Calculated properties

W3NbC2Si2 (#156) by hybrid DFT (HSE06) (remark: doubtful: it includes the strain energy of another functional's geometry) -> heat of formation -0.10 eV per atom
SbGaSO6 (#149) by DFT (LDA) -> reciprocal of the direction-averaged inverse hole effective mass 0.481 m₀
K2HOCl (#11) by MACE-MPA-0 (machine-learned potential) -> bulk modulus B0 19 GPa
TiPtNiZn (#119) by SevenNet-0 (machine-learned potential) (remark: doubtful: it relaxed to a cell whose proportions differ from the given one's by over 8%) -> lowest optical-branch frequency at the BZ center (negative for an imaginary mode) 74.17 cm-1